Simulation summary

wurtzite GeSi [P63mc, #186] was studied in DFT-r2SCAN, where its lattice parameter along the a axis equals 3.904 angstrom, its lattice parameter c equals 6.450 angstrom, its ρ equals 3.930 g/cm3, its average nearest-neighbor distance equals 2.396 angstrom, its shortest Si–X distance (X in the first shell) equals 2.396 angstrom and its longest center-to-vertex distance in the Si coordination polyhedron equals 2.413 angstrom.

AgAlO8Se2 [C2/m, #12] was studied in r2SCAN+D3(BJ) (remark: doubtful: it includes the strain energy of another functional's geometry), where its ΔHf equals -1.2 eV atom⁻¹.

Within DFT-HSE06, NiRhAl2 [I-4m2] is found to have a calculated band gap of 0.0 eV.

GeIn2La2Si3 [P3m1, #156] was studied in DFT-r2SCAN, where its ΔHf equals -0.5 eV atom⁻¹.

calcium tungsten selenide (CaWSe4) [I41/a, #88] was studied in DFT-r2SCAN, where its conduction-band effective mass equals 0.76 mₑ.

Within DFT-PBEsol, Au2Cs2HgTe4Zn [C222, #21] is found to have a ΔHf of -0.5 eV atom⁻¹.

Within DFT-r2SCAN, Au2GeSe2Te [Imm2, #44] is found to have a ΔHf of 0.0 eV atom⁻¹.

In4La4SSe [C2/m, #12] was studied in DFT-r2SCAN, where its mean bond length between the In site and its 3 nearest neighbours equals 2.766 angstrom.

Within DFT-r2SCAN, intermetallic RhPd [P-6m2, #187] (lattice parameters set to PtPd values) (remark: doubtful: the cells may be in different spin or electronic states, so their differences needn't come from the stated change) is found to have a density of electronic states g(E) within roughly 0.2 eV on either side of the Fermi level of 1.051 states/eV per atom, an average Fermi velocity of 4.170 10⁵ m/s, a directionally averaged bare plasma frequency of 6.882 eV, an ab-plane unscreened plasma frequency of 7.085 eV, an ωp ∥ c of 6.455 eV and a (ρλ)_avg over directions of 6.350 10⁻¹⁶ Ω m².

tin zinc sulfide (SnZnS2) [C2, #5] was studied in TM, where its ΔHf equals -0.5 eV atom⁻¹.

Within DFT (LDA), MgO3Si [C2/m, #12] is found to have a harmonic average of the effective mass of holes over crystal directions of 2.522 mₑ.

ZrRh2Ni [P4/mmm] was studied in DFT-HSE06, where its calculated band gap equals 0.0 eV.